DFT results

We ran r2SCAN+rVV10 on NaLi₃I₄ (P3m1, trigonal) (remark: without LO-TO splitting) and found that its maximum zone-center phonon frequency (no LO-TO splitting) is 352 cm⁻¹. We ran r2SCAN+rVV10 on K₃NaAu₂As₂ (P2₁/m, monoclinic) (remark: without LO-TO splitting) and found that its maximum zone-center phonon frequency (no LO-TO splitting) is 219 cm⁻¹. We ran r²SCAN on Cs₃Pb₂F₇ (Cmc2₁, orthorhombic) (remark: without LO-TO splitting) and found that its maximum zone-center phonon frequency (no LO-TO splitting) is 403 cm⁻¹. We ran r2SCAN+rVV10 on cotunnite-type PbBr₂ (Pnma, orthorhombic) (remark: without LO-TO splitting) and found that its maximum zone-center phonon frequency (no LO-TO splitting) is 150 cm⁻¹. We ran r²SCAN on NaMgPO4 (I-4) (remark: without LO-TO splitting) and found that its maximum zone-center phonon frequency (no LO-TO splitting) is 1037 cm⁻¹. In the lab, YNbO4 (M fergusonite (monoclinic), C2/c) shows a highest zone-centre phonon of 815 cm⁻¹ (powder, Raman-active modes only, Raman spectroscopy). When YNbO₄ (I4₁/amd, tetragonal) is calculated with r²SCAN (remark: without LO-TO splitting), the maximum zone-center phonon frequency (no LO-TO splitting) is 907 cm⁻¹. When Na₃PO₄ (P2₁/m, monoclinic) is calculated with r²SCAN (remark: without LO-TO splitting), the maximum zone-center phonon frequency (no LO-TO splitting) is 1072 cm⁻¹. When NaTh2N3 (Immm) is calculated with GGA-PBEsol (remark: without LO-TO splitting), the maximum zone-center phonon frequency (no LO-TO splitting) is 505 cm⁻¹. We ran r2SCAN+rVV10 on Bi4O7 (P-1) (remark: without LO-TO splitting) and found that its maximum zone-center phonon frequency (no LO-TO splitting) is 657 cm⁻¹. We ran r2SCAN+rVV10 on Rb2PtSe2 (Immm) (remark: without LO-TO splitting) and found that its maximum zone-center phonon frequency (no LO-TO splitting) is 216 cm⁻¹. We ran r²SCAN on brizziite (NaSbO₃) (remark: without LO-TO splitting) and found that its maximum zone-center phonon frequency (no LO-TO splitting) is 661 cm⁻¹. When ScCl₃ (Immm, orthorhombic) is calculated with r²SCAN (remark: without LO-TO splitting), the maximum zone-center phonon frequency (no LO-TO splitting) is 333 cm⁻¹.